{"compound": "(10-10)-oriented h-RuZrP surface", "system": "11.1 Å thick", "method": "MACE-MPA-0 (machine-learned potential)", "surface energy [J/m2]": 1.99}
{"compound": "ruthenium nickel germanide (RuNiGe₂)", "space_group": "P2₁, monoclinic", "system": "(001) face, 4.7 Å thick", "method": "SevenNet-l3i5 (machine-learned potential)", "surface energy [J/m2]": 0.87}
{"compound": "(110)-oriented cubic AlN surface", "space_group": "F-43m, cubic", "system": "13.8 Å thick", "method": "r2SCAN meta-GGA", "remark": "doubtful: it includes the strain energy of another functional's geometry", "surface energy [J/m2]": 2.56}
{"compound": "WMoGeSi3", "space_group": "Amm2", "system": "(010) surface, 9.1 Å film", "method": "AM05", "remark": "doubtful: it includes the strain energy of another functional's geometry", "surface energy [J/m2]": 2.42}
{"compound": "mercury zinc sulfide (HgZnS₂)", "space_group": "R3m, rhombohedral", "system": "(11-20) face, 7.9 Å thick", "method": "optB86b-vdW", "remark": "doubtful: it includes the strain energy of another functional's geometry", "surface energy [J/m2]": 0.40}
{"compound": "(11-20)-oriented Ga₃P₂As surface", "space_group": "P3m1, trigonal", "system": "7.9 Å thick", "method": "MACE-MPA-0 (machine-learned potential)", "surface energy [J/m2]": 0.65}
{"compound": "lanthanum iron germanide (LaFe₂Ge₂)", "space_group": "I4/mmm, tetragonal", "system": "(100) face, 10.2 Å thick", "method": "optB88-vdW", "remark": "doubtful: it includes the strain energy of another functional's geometry", "surface energy [J/m2]": 1.96}
{"compound": "(11-20)-oriented Zn₂SSe surface", "space_group": "R3m, rhombohedral", "system": "7.8 Å thick", "method": "DFT (PBEsol)", "surface energy [J/m2]": 0.44}
{"compound": "(100)-oriented Si₂CGe surface", "space_group": "Pmn2₁, orthorhombic", "system": "6.7 Å thick", "method": "SevenNet-0 (machine-learned potential)", "surface energy [J/m2]": 0.92}
{"compound": "SnGeO4", "space_group": "P21/c", "system": "(010) surface, 7.0 Å film", "method": "MACE-MPA-0 (machine-learned potential)", "surface energy [J/m2]": 0.96}
{"compound": "(001)-oriented CrB-type PbBa surface", "space_group": "Cmcm, orthorhombic", "system": "14.4 Å thick", "method": "DFT (PBEsol)", "surface energy [J/m2]": 0.53}
{"compound": "(11-20)-oriented AlGa₂AsSb₂ surface", "space_group": "P3m1, trigonal", "system": "4.2 Å thick", "method": "DFT-LDA", "remark": "doubtful: it includes the strain energy of another functional's geometry", "surface energy [J/m2]": 0.56}